Computed values

1. YNbSe<sub>4</sub> [No. 10], ultrathin sheet, 1 ML: PBE+D3(BJ) cleavage energy 0.5 J/m^2
2. GeSi<sub>2</sub>N<sub>4</sub> [No. 6], In<sub>Si</sub> center (site 4 of 4), substituted fraction x = 1/8: GGA-PBE substitutional energy 5.3 eV
3. GeGaSbTe<sub>4</sub> [No. 160], ultrathin sheet, 2-layer: LDA (remark: doubtful) electron work function 5.1 eV
4. ordered GaP<sub>0.5</sub>Sb<sub>0.5</sub> [No. 156], Sn<sub>Sb</sub> center, substituted fraction x = 1/9: GGA-PBEsol density of states within about 0.4 eV of the Fermi energy 0.104 states/eV per atom